Simulation summary

formula  space group  method  remark  energy of mixing ΔE_mix (reference states: AgAuPbO2 and AgAuSnO2, both in space group C2/c) [meV atom⁻¹]
Ag2Au2SnPbO4  C2  hybrid DFT (HSE06)  doubtful: it includes the strain energy of another functional's geometry  -3.303